Calculations on YAP (yttrium orthoaluminate) with HSE06 yield a calculated direct band gap of 7.46 eV, a mass density of 5.37 g cm⁻³ and a formation energy with respect to competing phases of 7 meV/atom. When YAlO3 (Pnma) is measured, the density is 5.35 g/cm³ (orthorhombic perovskite).
With r2SCAN+rVV10, we obtain for YSbSe3 (space group R3m) a calculated direct band gap of 1.06 eV.
With HSE06, we obtain for pyrite-type magnesium ditelluride (space group Pa-3) a calculated direct band gap of 1.89 eV.
Calculations on Ge38Sb7AsI8 (space group R3) with HSEsol yield a calculated direct band gap of 1.81 eV, a calculated band gap including spin-orbit coupling of 1.66 eV, a mass density of 6.21 g cm⁻³ and a formation energy with respect to competing phases of 1 meV/atom.